Calculated properties

rhombohedral Zn$_{6}$As$_{5}$ in R-3c, rhombohedral | r2SCAN meta-GGA | CIE L*: 72 | a* coordinate in CIELAB color space: -3 | CIELAB b*: -5 | CIELAB chroma: 6
hexagonal Zr$_{4}$BiSbAs$_{2}$ in P-6m2, hexagonal | r2SCAN meta-GGA | CIE L*: 74 | a* coordinate in CIELAB color space: 1 | CIELAB b*: -2 | CIELAB chroma: 2
orthorhombic BaMg$_{4}$Zn$_{2}$ in Cmmm, orthorhombic | r2SCAN meta-GGA | CIE L*: 86 | a* coordinate in CIELAB color space: 5 | CIELAB b*: -2 | CIELAB chroma: 5
tetragonal LuCo$_{2}$Ge$_{2}$ in I4/mmm, tetragonal | r2SCAN meta-GGA | CIE L*: 71 | a* coordinate in CIELAB color space: 4 | CIELAB b*: -2 | CIELAB chroma: 4
tetragonal Zr$_{8}$CuAl$_{2}$ in P4/mmm, tetragonal | r2SCAN meta-GGA | CIE L*: 81 | a* coordinate in CIELAB color space: -3 | CIELAB b*: 4 | CIELAB chroma: 5
tetragonal HgBi$_{2}$ in I4/mmm, tetragonal | r2SCAN+rVV10 | CIE L*: 90 | a* coordinate in CIELAB color space: -2 | CIELAB b*: 8 | CIELAB chroma: 8
tetragonal LaPdPtSi$_{2}$ in P4/nmm, tetragonal | r2SCAN meta-GGA | CIE L*: 73 | a* coordinate in CIELAB color space: 1 | CIELAB b*: 6 | CIELAB chroma: 6
Sr3Rh2Sb3 in Cmcm | r2SCAN+rVV10 | CIE L*: 66 | a* coordinate in CIELAB color space: 5 | CIELAB b*: 3 | CIELAB chroma: 6
TlVF2 in R-3m | r2SCAN+U+rVV10 | CIE L*: 82 | a* coordinate in CIELAB color space: -1 | CIELAB b*: -1 | CIELAB chroma: 1
monoclinic La$_{2}$PtZn in P2$_{1}$/m, monoclinic | r2SCAN meta-GGA | CIE L*: 78 | a* coordinate in CIELAB color space: 3 | CIELAB b*: 12 | CIELAB chroma: 12
tetragonal BaIr$_{2}$Zn$_{2}$B in P4/mmm, tetragonal | r2SCAN meta-GGA | CIE L*: 70 | a* coordinate in CIELAB color space: 0.00 | CIELAB b*: -3 | CIELAB chroma: 3
orthorhombic BaIr$_{2}$Zn$_{3}$ in Cmcm, orthorhombic | r2SCAN meta-GGA | CIE L*: 77 | a* coordinate in CIELAB color space: 1 | CIELAB b*: 6 | CIELAB chroma: 6